Calculated properties

HSE06 gives Ti on Hf's site next to Y on Hf's site in monoclinic HfO2 (space group P21/c) (charge 0, spin 1/2, about C1 symmetry, nucleus: Hf with 7 O at 2.00 to 2.30 Å, 2.17 Å from the atom with the most spin) (remark: a lower, rearranged state exists; the isotropic part lacks core polarization) an isotropic ¹⁷⁷Hf hyperfine coupling a of -20.1 MHz and an axial ¹⁷⁷Hf hyperfine coupling b (A∥ = a + 2b) of 0.84 MHz.